First-principles data

r2SCAN+U predicts that monoclinic Ba$_2$CoSbO$_6$ (space group C2/m, #12) has a Sb 5p PDOS per atom integrated over occupied states of 1.1, a band center ε_5p − E$_{VBM}$ of occupied Sb states of -4.52 eV, an O 2p PDOS per atom integrated over occupied states of 5.2 and a band center ε_2p − E$_{VBM}$ of occupied O states of -2.23 eV.